Computed values

- vacuum-separated Hf0.5Zr0.5O2 (001) slab containing 6 cation planes and constructed from the tetragonal structure (space group P42/nmc), 3.6 × 3.6 × 5.2 Å indexing cell, Hf,Zr alternating planes, 2 N for 3 O, 1× on each face per 26 Å²: one-shot HSE06 on r²SCAN+rVV10 orbitals and geometries (remark: not checked against measurements; the film left that phase as it relaxed, and what it became depends on the search; the bare film is only metastable) substitution energy relative to the bare film per 3 O replaced with 2 N, with NH3 as reactant and H2O as product (negative if favourable) 4.732 eV